DFT results

crystal, symmetry, method, E_f [eV/atom]
Ge2SbBiO5, P3m1, rev-vdW-DF2, -0.98